Crystal	Space group	Theory	Result	experiment
Sr3Ni4Ga2	No. 12	r2SCAN	plasma frequency ω_p 3.44 eV; root-mean-square Fermi velocity 4.10 ×10⁵ m/s; product of resistivity and mean free path 18.6 ×10⁻¹⁶ Ω m²; minimum unscreened plasma frequency 1.70 eV; largest principal value of ω_p 4.98 eV; electrical resistivity times electron mean free path (ρ·λ) for transport along the best axis 9.96 ×10⁻¹⁶ Ω m²	-
Li3Sc2HfS6	No. 12	r2SCAN	plasma frequency ω_p 2.62 eV; root-mean-square Fermi velocity 3.91 ×10⁵ m/s; product of resistivity and mean free path 30.0 ×10⁻¹⁶ Ω m²; minimum unscreened plasma frequency 1.74 eV; largest principal value of ω_p 2.99 eV; electrical resistivity times electron mean free path (ρ·λ) for transport along the best axis 24.0 ×10⁻¹⁶ Ω m²	-
AcMgTlH	No. 129	r2SCAN	lightness in the CIE L*a*b* color space 77; a* coordinate in CIELAB color space 0.00; CIE 1976 b* coordinate -7; CIELAB chroma C* 7	-
Fe3(HPO4)4·4H2O	No. 14	r2SCAN+U	T_N 12 K; mean-field transition temperature T_MF 19 K; θ_CW -22 K; magnon band width 2.3 meV; maximum spin wave speed c_max 1.4 km/s; spin-wave velocity along the slowest direction 0.46 km/s	Fe3(PO3OH)4(H2O)4 (phase not stated): Néel temperature 12 K (magnetic susceptibility)
Sc2ZrIn3	No. 123	r2SCAN	optical absorption per unit volume of a small spherical particle in water between 400 and 700 nm 14 μm²/μm³; optical absorption per unit volume of a small spherical particle in water between 700 and 1350 nm 7.2 μm²/μm³	-
Nb2Ni3Pt3	No. 155	r2SCAN	average atomic basin volume of niobium from Bader analysis 12.6 Å^3; average atomic basin volume of nickel from Bader analysis 11.7 Å^3; average atomic basin volume of platinum from Bader analysis 17.7 Å^3	-
Ba5AuBi2O	P4/mmm	r2SCAN+rVV10	lightness in the CIE L*a*b* color space 63; a* coordinate in CIELAB color space -1; CIE 1976 b* coordinate 1; CIELAB chroma C* 2	-
HfAgAu	No. 107	r2SCAN	imaginary part of the interband dielectric function at 3 eV 12; imaginary part of the interband dielectric function at 5 eV 11	-